Computed values

ZrO₂/SiO₂/Si(001), O atom (bonded to 1 Si at 1.60 Å and 2 Zr at 2.09 to 2.25 Å; 0.2 Å into the amorphous ZrO2 from the SiO2/ZrO2 interface nearest the channel's lower face) in a stack / HSE06 ΔSCF (remark: atoms' shifts narrowly missed their lab check; one small model of the interface; includes this model's interface dipole) / O 1s core-level shift relative to the mean binding energy inside the amorphous SiO₂ on the channel's top face: -0.62 eV
amorphous Ga₂O₃, O atom (neighbours Ga at 1.85 Å (which has 4 O), Ga at 1.86 Å (4 O), Ga at 1.88 Å (4 O)), defect-free, melt-quenched sample 2 / r2SCAN ΔSCF (remark: not checked against measurements; a learned potential made the glass) / XPS chemical shift ΔEb of the O 1s level relative to its mean in the defect-free film: 0.37 eV
amorphous ZrO2 on amorphous Al2O3, O atom (bonded to 3 Al at 1.73 to 2.00 Å; 4.0 Å from the defect's centre; 2.6 Å into the amorphous Al2O3 from the interface) at interstitial H (charge -1; 0.3 Å into the amorphous ZrO2 from the interface) in a stack / PBEsol ΔSCF on HSE06 geometries (remark: atoms' shifts narrowly missed their lab check; one small model of the interface) / O 1s binding energy shift with respect to the same atom without the defect: -0.20 eV / initial-state contribution to the O 1s core-level shift relative to the same atom without the defect: -0.19 eV / ΔEB^final(O 1s), screening term only, vs. the same atom without the defect: -0.01 eV
amorphous gallium-zinc oxide (1:2 Ga:Zn), O atom (neighbours Ga at 1.85 Å (which has 4 O), Zn at 1.97 Å (3 O), Zn at 2.06 Å (3 O), Zn at 2.09 Å (5 O); 2.75 Å from the defect) at an O vacancy (charge 0; the missing O was bonded to 1 Ga and 2 Zn; nearest metals Ga at 1.5 Å, Zn at 1.6 Å, Zn at 2.0 Å, Ga at 3.1 Å and Zn at 3.6 Å) / HSE06 ΔSCF on r2SCAN geometries (remark: not checked against measurements; a learned potential made the glass) / XPS chemical shift ΔEb of the O 1s level relative to its mean in the defect-free film: -0.40 eV
bare W(110), O atom (in C8H10O2Ru; bonded to C, and to 2 W of the surface) of the adsorbed product of the step Ru(dmbd)(CO)3 → Ru(dmbd)(CO)2* + CO* (dmbd = 2,3-dimethylbutadiene), coverage 0.88 per nm² / PBEsol ΔSCF on r2SCAN+rVV10 geometries (remark: not checked against measurements; the product may have lower forms) / EB(O 1s) + φ(adsorbate-free surface) − EB(O 1s of gaseous Ru(dmbd)(CO)₃, site bonded to C): -2.60 eV
monoclinic ZrO₂, vacant Zr site, charge -4, atom: O with 2 Zr at 1.93 to 2.02 Å, 2.2 Å from the defect / HSE06 ΔSCF on r2SCAN geometries (remark: such values missed their lab check) / O 1s core-level shift relative to the same site in the perfect crystal: -1.56 eV / O 1s binding energy minus its site-averaged value in the defect-free lattice: -1.81 eV
layer of (001)-oriented m-HfO₂ with an amorphous SiO₂ underlayer, O atom (bonded to 1 Si at 1.64 Å and 2 Hf at 2.00 to 2.35 Å; 3.4 Å from the defect's centre; at the interface) at an O vacancy (charge 0; 0.2 Å into the monoclinic HfO2 from the interface) in a stack / PBEsol ΔSCF on HSE06 geometries (remark: atoms' shifts narrowly missed their lab check; one small model of the interface) / O 1s binding energy shift with respect to the same atom without the defect: 0.05 eV / initial-state contribution to the O 1s core-level shift relative to the same atom without the defect: 0.05 eV / ΔEB^final(O 1s), screening term only, vs. the same atom without the defect: 0.00 eV
SiO₂/Si(110) (model 2), O atom (bonded to 2 Si at 1.61 to 1.68 Å with an angle of 152°; 3.5 Å from the defect's centre; at the interface) at a Si dangling bond (backed by three Si, a centre of the Pb family) (charge -1; 0.9 Å into the Si from the interface) in a stack / PBEsol ΔSCF on HSE06 geometries (remark: atoms' shifts narrowly missed their lab check; one small model of the interface) / O 1s XPS peak shift toward higher binding energy from the average position inside the amorphous SiO₂ before the defect is introduced: -1.46 eV / initial-state (IS) core-level shift ΔEIS of O 1s, with the mean binding energy inside the defect-free amorphous SiO₂ taken as zero: -0.38 eV / core-hole relaxation contribution to the O 1s chemical shift vs. the defect-free a-SiO₂ interior average: -1.08 eV
amorphous indium gallium zinc oxide with an atomic ratio of In:Ga:Zn = 1:3:6, O atom (neighbours Ga at 1.87 Å (which has 4 O), Zn at 1.97 Å (4 O), Zn at 1.97 Å (4 O), Zn at 2.25 Å (5 O)), defect-free, melt-quenched sample 2 / LAK ΔSCF on r2SCAN geometries (remark: not checked against measurements; a learned potential made the glass) / XPS chemical shift ΔEb of the O 1s level relative to its mean in the defect-free film: -0.24 eV
monoclinic HfO₂, interstitial Ir atom, charge -1, atom: O with 1 Ir at 2.00 Å and 3 Hf at 2.13 to 2.21 Å, 2.0 Å from the defect / r2SCAN ΔSCF (remark: such values missed their lab check) / O 1s core-level shift relative to the same site in the perfect crystal: 0.52 eV / O 1s binding energy minus its site-averaged value in the defect-free lattice: 0.28 eV / initial-state contribution to the O 1s core-level shift relative to the same site in the perfect crystal: 0.75 eV / final-state contribution to the O 1s core-level shift relative to the same site in the perfect crystal: -0.23 eV
bixbyite In₂O₃, N-vacancy pair (N_O–Va_In), charge +2, on the In site with 6 O at 2.13 to 2.23 Å, atom: O with 1 N at 1.26 Å and 1 In at 2.39 Å, 1.3 Å from the defect / r2SCAN ΔSCF (remark: such values missed their lab check; less sure, as charge may have moved towards the hole) / O 1s binding energy shift with respect to the pristine bulk: 3.89 eV / final-state term of the O 1s CLS (referenced to the defect-free bulk): 0.32 eV
o-phase Hf₀.₅Zr₀.₅O₂(100) on an amorphous Al₂O₃ layer, O atom (bonded to 3 Al at 1.75 to 2.01 Å; 2.0 Å into the amorphous Al2O3 from the interface) in a stack / PBEsol ΔSCF on HSE06 geometries (remark: atoms' shifts narrowly missed their lab check; one small model of the interface; the alloy is an ordered stand-in; includes this model's interface dipole) / O 1s binding energy shift with respect to the average peak position within the orthorhombic Hf₀.₅Zr₀.₅O₂: 0.32 eV / initial-state part of the O 1s shift (relative to the mean line inside the orthorhombic Hf0.5Zr0.5O2): -0.49 eV / final-state (screening) part of the O 1s shift (relative to the mean line inside the orthorhombic Hf0.5Zr0.5O2): 0.81 eV
amorphous indium-zinc oxide (1:2 In:Zn), O atom (neighbours Zn at 2.03 Å (which has 4 O), Zn at 2.06 Å (4 O), Zn at 2.11 Å (5 O), In at 2.38 Å (6 O)), defect-free, melt-quenched sample 1 / r2SCAN ΔSCF (remark: not checked against measurements; a learned potential made the glass) / XPS chemical shift ΔEb of the O 1s level relative to its mean in the defect-free film: 0.07 eV
α-cristobalite SiO₂(101) with OSiMe3 and OH coverages of 2.4 and 2.4 nm⁻², O atom (in C7H6O; bonded to C, and to Si of the surface) of reacted benzaldehyde (turned into C8H9O (with CH3 from the slab, on Si)), adsorbed at a surface density of 0.61 × 10¹⁴ per cm² / HSE06 ΔSCF on r2SCAN+rVV10 geometries (remark: not checked against measurements; one of several forms of this termination; other products may be lower) / core-level O 1s binding-energy shift (relative to O bonded to C in gaseous benzaldehyde): -0.89 eV
ZrSiO4 (space group I41/amd), vacancy of O next to a vacancy of Si, charge -2, atom: O with 2 Zr at 1.97 to 1.98 Å, 1.8 Å from the defect / HSE06 ΔSCF on r2SCAN geometries (remark: such values missed their lab check) / O 1s binding energy shift with respect to the pristine bulk: -2.44 eV
amorphous Al₂O₃ film on a β-Ga₂O₃(-201) substrate, O atom (bonded to 3 Al at 1.75 to 1.87 Å; 3.0 Å from the defect's centre; 3.4 Å into the amorphous Al2O3 from the interface) at an O vacancy (charge +2; 5.4 Å into the amorphous Al2O3 from the interface) in a stack / HSE06 ΔSCF (remark: atoms' shifts narrowly missed their lab check; one small model of the interface; the glass has partly ordered; includes a wider rearrangement of the stack; atoms move off their sites; includes this model's interface dipole) / core-level O 1s binding-energy shift (relative to the mean line inside the β-Ga2O3 without the defect): 0.99 eV